Computed values

compound, space group, case, theory, remark, result
cubic Rh2CuSi (rhodium copper silicide), #225, -, vdW-DF-cx, doubtful: it includes the strain energy of another functional's geometry, E_form -0.56 eV/atom
orthorhombic CoBiS (cobalt bismuth sulfide), #31, -, DFT-r2SCAN, -, lowest optical phonon frequency at Γ (imaginary shown as negative) 86.48 cm^-1
hexagonal Rb2NaP (rubidium sodium phosphide), #194, under biaxial strain of -1.5% in the (0001) plane, DFT-r2SCAN, -, lowest optical phonon frequency at Γ (imaginary shown as negative) 50.31 cm^-1
monoclinic Sn5GeSi4C2, #8, -, HSEsol, -, computed E_g 0.00 eV
trigonal AlSnO3 (aluminum tin oxide), #162, -, vdW-DF-cx, doubtful: it includes the strain energy of another functional's geometry, E_form -2.36 eV/atom
triclinic K6B2AsP3, #1, -, DFT-r2SCAN, -, static relative permittivity 8.7
orthorhombic Ta-Cr compound Ta7Cr, #65, -, DFT-HSE06, -, E_form 0.14 eV/atom
tetragonal Ru-Co-Ga compound RuCoGa2, #123, -, DFT-HSE06, -, Debye characteristic temperature from elastic data 492.5 K
rhombohedral BaMgS2O8, #148, -, r²SCAN+D4, -, volume per atom 12.5 A^3/atom
triclinic AlZn2SbSO5, #1, -, DFT-PBEsol, -, harmonic average of the effective mass of holes over crystal directions 0.893 mₑ; G_VRH 56.81 GPa; Young's modulus (Voigt–Reuss–Hill average) 148.2 GPa; ν_H 0.305; longitudinal acoustic velocity (polycrystalline average) 6.071 km s⁻¹
2H-SiC, P63mc, -1.2% uniaxial strain along [1-100], GFN1-xTB (tight binding), -, energy relative to the unstrained structure 1.812 meV/atom; σ_uniaxial (tensile > 0) -4.271 GPa
orthorhombic PdNiSi2 (palladium nickel silicide), #26, -, r²SCAN-L, -, volume per atom 13.5 A^3/atom
tetragonal Ni-Mg-Zn compound NiMgZn5, #123, -, MACE-MPA-0 (machine-learned potential), -, C44 17.14 GPa; ν_H 0.390; longitudinal acoustic velocity (polycrystalline average) 3.599 km s⁻¹; transverse elastic wave velocity in the polycrystal 1.529 km s⁻¹; Debye characteristic temperature from elastic data 204.4 K
tetragonal Gd-Au-Zn-Ga compound GdAuZn2Ga, #119, -, DFT-HSE06, -, electronic DOS in a window of about ±0.2 eV centered on the Fermi energy 0.404 states/eV per atom; spin polarisation of the electronic states near the Fermi level 5.24 %; maximum spin magnetic moment on a single atom 7.186 Bohr magnetons
monoclinic Ga3AlAsN3, #6, -, DFT-HSE06, -, volume per atom 13.7 A^3/atom
monoclinic VF2Cl2, #13, under 4.5 GPa pressure, r²SCAN+D3(BJ), doubtful: two programs disagree under rVV10, cell length b 7.222 Å; shortest F nearest-neighbour distance 1.864 Å; longest F bond length in the first coordination shell 1.864 Å
tetragonal SrTaNO2, #108, -, PET-OMAD-S (machine-learned potential), -, volume per atom 13.0 A^3/atom
monoclinic ordered Y2S2.5Te0.5, #12, -, DFT-PBEsol, -, volume per atom 26.6 A^3/atom
orthorhombic SrCaSnO4 (strontium calcium tin oxide), #26, -, PBEsol+D3, -, CBM effective mass 0.36 mₑ
tetragonal TiTaNb2Ge2 (titanium tantalum niobium germanide), #99, -, DFT-PBEsol, -, lowest optical phonon frequency at Γ (imaginary shown as negative) 78.82 cm^-1
monoclinic BaC2 (barium carbide), #12, -, DFT-HSE06, -, computed smallest direct gap 3.463 eV
tetragonal Ta-Au compound Ta4Au, #87, under biaxial strain of +1% in the (110) plane, DFT-r2SCAN, without LO-TO splitting, highest optical phonon frequency at Γ 182 cm^-1
tetragonal AgAlTe2 (silver aluminum telluride), #84, -, vdW-DF3-opt1, -, harmonic average of the effective mass of holes over crystal directions 0.503 mₑ; G_VRH 4.55 GPa; Young's modulus (Voigt–Reuss–Hill average) 12.18 GPa; C11 19.99 GPa; C12 14.11 GPa
rhombohedral SrGaB2O6, #148, -, DFT-r2SCAN, -, D_calc 4.032 g/cm³; mean NN distance 1.545 Å; unit-cell edge length a 4.857 Å; unit-cell parameter c 16.63 Å; mean bond length between the Ga site and its 6 nearest neighbours 1.973 Å
β-titanium tribromide, -, under 3 GPa pressure, optB86b-vdW, -, total magnetic moment per atom 0.04 Bohr magnetons per atom
rhombohedral MgZrO3 (magnesium zirconate), #148, -, DFT-PBEsol, without LO-TO splitting, highest optical phonon frequency at Γ 649 cm^-1
tetragonal ZrTiCo2Cu2In2, #115, "under biaxial strain of +1.6% in the (110) plane, other dimensions fixed", PET-MAD-S 1.6 (machine-learned potential), -, energy relative to the unstrained structure 6.738 meV/atom; average in-plane stress (tensile positive) 4.326 GPa
Ga2AlAs3, P3m1, at 4 GPa, PET-MAD-S 1.6+D3(BJ) (machine-learned potential), -, directionally averaged lattice thermal conductivity κ_L at 300 K 39.61 W m⁻¹ K⁻¹; phonon thermal conductivity κ_ph in the plane normal to c at 300 K 41.70 W m⁻¹ K⁻¹; lattice thermal conductivity κ_L along c at 300 K 35.44 W m⁻¹ K⁻¹; average lattice thermal conductivity of the isotopically pure crystal at 300 K 40.23 W m⁻¹ K⁻¹
tetragonal La-Sc-In compound LaSc2In3, #123, -, WC, -, computed E_g 0.00 eV
monoclinic Zn4TaNbN6 (zinc tantalum niobium nitride), #5, -, DFT-PBEsol, -, E_form -0.52 eV/atom
monoclinic Ca4Mg2SbAsBi2, #8, -, DFT-HSE06, -, computed smallest direct gap 1.311 eV
tetragonal ordered Mg0.4Zn0.6O, #119, -, rigid-ion Morse (force field), -, lowest optical phonon frequency at Γ (imaginary shown as negative) 98.57 cm^-1